Within harmonic transition-state theory on r2SCAN+rVV10//rev-vdW-DF2, bond scission in MoO<sub>2</sub>Br<sub>2</sub>* yielding MoO<sub>2</sub>Br* + Br* on Si-terminated Mo<sub>3</sub>Si(110) after adsorption of an additional 8.9 Si atoms nm⁻² (1.35 nm² cell) (remark: the same calculation in rev-vdW-DF2 missed its lab check on clean surfaces' barriers; may be too fast, as any rise to the separated fragments isn't counted) is found to have a log10 of the forward rate constant in s⁻¹ (200 °C) of 10.0, a log10 of the forward rate constant in s⁻¹ (300 °C) of 10.5, a log10 of the forward rate constant in s⁻¹ (400 °C) of 10.8 and a log10 of the reaction probability per collision from the gas (300 °C) of 0.0. Within LAK with a full core hole on r2SCAN geometries, the O atom (of those within 4 Å) whose 1s level changes most at an O vacancy (charge +2) in amorphous In-Ga-Zn oxide (In:Ga:Zn = 10:1:1) (remark: such values missed their lab check; a learned potential made the glass; some sites aren't minima in HSE06; some sites include a lasting rearrangement of the glass) is found to have a shift of the centroid of the O K-edge absorption (relative to the same atom without the defect, mean over the 8 sites where it's bonded to 3 In and 1 Zn) of -0.36 eV and a shift of the centroid of the O K-edge absorption (relative to the same atom without the defect, mean over the 10 sites where it's bonded to 4 In) of -0.06 eV. Within RPBE//r2SCAN+rVV10, the reaction O-TaCl4* + H2O → O-TaCl3(OH)* + HCl (co-reactant's ligand exchange; following O-H* + TaCl5 → O-TaCl4* + HCl; the grafted Ta is bonded to one O and two OH of the surface) on hydroxylated α-Al<sub>2</sub>O<sub>3</sub>(0001) (15.3 bridging OH nm⁻²) (1.37 nm² cell) (remark: r2SCAN+rVV10 missed its lab check on barriers; a higher saddle may lie on the way; a lower path may exist) is found to have an activation barrier (from the adsorbed state) of 0.90 eV and a transition-state energy (relative to the separated reactants) of 0.61 eV. P on N's site next to a vacancy of N in wurtzite GaN (space group P63mc) (net spin 0 μB at charge +1 and 1 μB at charge 0, in a metastable form at charge +1) was studied in DD-r2SCAN (remark: such barriers missed their lab check, and real ones can be far lower), where its Marcus capture barrier (electron capture at charge +1) equals 0.00 eV, its classical capture barrier from the configuration-coordinate curves (hole capture at charge 0) equals 1.83 eV and its Marcus capture barrier (hole capture at charge 0) equals 1.40 eV. Within PW6B95-D3(BJ)//ωB97X-D3(BJ), the product complex of the gas-phase ligand exchange PtF6 + In(CH3)3 → Pt(CH3)F5 + In(CH3)2F (triplet) (remark: not checked against measurements; strong spin-orbit coupling is left out) is found to have an enthalpy at 298 K relative to the separated reactants of -547.3 kJ/mol. Within r2SCAN+rVV10, a surface Hf atom (bonded to 6 O, and to C of the adsorbate; 1.1 Å below the adsorbate-free surface's top heavy atom) beside reacted AlMe2(OiPr) (split into C4H10AlO (on Hf and O) and CH3 (on Hf)) on bare monoclinic-phase HfO<sub>2</sub> (001) substrate (coverage 0.95 per nm²) (remark: the surface is metastable, as it has a lower form; other products may be lower) is found to have a shortest bond length Hf-O of 2.04 Å, a longest bond length Hf-O of 2.55 Å and a bond length Hf-C (to the adsorbate) of 2.52 Å. Within LAK on r2SCAN geometries, an O atom (bonded to 1 In, 2 Ga and 1 Zn; 2.55 Å from the defect) at interstitial H (charge -1; as H on metal; nearest metals Ga at 1.6 Å, Zn at 2.1 Å, In at 2.8 Å, Zn at 3.0 Å and Zn at 3.2 Å) in amorphous phase of In-Ga-Zn-O with 1:2:1 cation stoichiometry (remark: such values missed their lab check; a learned potential made the glass; usually not the lowest form at this charge) is found to have a quadrupole coupling C_Q of ¹⁷O of 2.09 MHz. the splitting of the silicon–oxygen bond in Si(OH)<sub>3</sub>-OH by an F⁻ ion in water (6 further explicit waters, etchant at 1 mol/L, associative path) was studied in ωB97M-V/SMD//B3LYP-D4 (remark: this method missed its lab check), where its gas-phase electronic part of the Gibbs energy barrier at 25 °C equals -19.5 kJ/mol, its continuum solvation part of the Gibbs energy barrier at 25 °C equals 32.0 kJ/mol, its zero-point part of the Gibbs energy barrier at 25 °C equals 2.7 kJ/mol, its thermal enthalpy part of the Gibbs energy barrier at 25 °C equals -0.7 kJ/mol and its entropic (-TΔS) part of the Gibbs energy barrier at 25 °C equals 51.0 kJ/mol. rutile-type TiO<sub>2</sub> with 2 Y and 1 W substituted on the Ti sublattice per 16-formula-unit cell (lowest arrangement found, stress-free, space group P1, the ideal rutile cell's axes a ≤ b, single domain at 0 K and fixed strain) was studied in r2SCAN+rVV10 with PBEsol's Born charges and ε∞ (remark: this method missed its lab check; the rutile cell can't hold a distortion that may lower it; the cell is polar, so this may be a frozen ferroelectric's response; undoped rutile TiO2 comes out much too soft), where its lowest principal static permittivity equals 96.2, its middle principal static permittivity equals 152 and its highest principal static permittivity equals 242. Within ωB97M-V/SMD//B3LYP-D4, the intermediate in the aqueous cleavage of the Si-O bond of Si(OH)3-OGe(OH)3 (a cluster model of SiGe's oxide) by OH⁻ with N(CH3)4⁺ (3 further explicit waters, etchant at 1 mol/L, its parts already together, associative path; at this point: adduct) is found to have a Si-O Wiberg bond order (bond to the leaving group) of 0.51, an intrinsic atomic orbital charge on the central Si of 1.85 e and an intrinsic atomic orbital charge on the leaving O of -0.96 e. Within DFT-PBEsol, randomly distributed substitutional S on Al sites in aluminum (space group Fm-3m, no. 225) (12.0 per 100 lattice sites) (remark: the lattice partly rebuilt itself on relaxing; a cell changed shape, which a film might not allow) is found to have a density of 2.67 g/cm³ and a volume change from the perfect crystal with as many sites (uncertain by 0.5 points or more) of 5.9 %. The band of the umbrella of CH3 bonded to Si (3 modes per cell) at the reacting site after the step O-H* + SiMe3(NMe2) → O-SiMe3* + HNMe2 on TiN(111) with 1 ML O in the next-layer N positions and H on one third of the O (0.9 nm² cell) was studied in DFT-PBEsol (remark: not checked against measurements; an idealized termination; the product may have lower forms), where its infrared intensity (per cell, field normal to the surface) equals 25 km/mol.